formula, case, functional, remark, "log₁₀[r(1 Torr, 25 °C)/s⁻¹] for reaction from the gas phase (r per free site)", "log₁₀[r(1 Torr, 250 °C)/s⁻¹] for reaction from the gas phase (r per free site)", "log₁₀[r(1 Torr, 600 °C)/s⁻¹] for reaction from the gas phase (r per free site)", log₁₀[k(25 °C)/s⁻¹] for reaction from the adsorbed complex, log₁₀[k(250 °C)/s⁻¹] for reaction from the adsorbed complex, log₁₀[k(600 °C)/s⁻¹] for reaction from the adsorbed complex
Si(100)-(2×1):F with one F per dimer atom, "etch step (*Si)2(*SiF)SiF + MeOH(g) → (*Si)2(*SiF)Si(OCH3) + HF(g) (MeOH replacing F), 1.18 nm² slab model", transition-state theory on HSE06-D3(BJ)//r²SCAN+rVV10 with a CCSD(T) cluster correction, r2SCAN+rVV10 missed its lab check on barriers, -6.8, -3.2, -1.2, -3.1, 3.5, 7.0